Computed values

the reaction Ir(EtCp)(CO)* → Ir(CO)* + (EtCp)* on Ir(111) by rev-vdW-DF2 (remark: this method missed its lab check) -> forward activation barrier from the adsorbed reactant 0.67 eV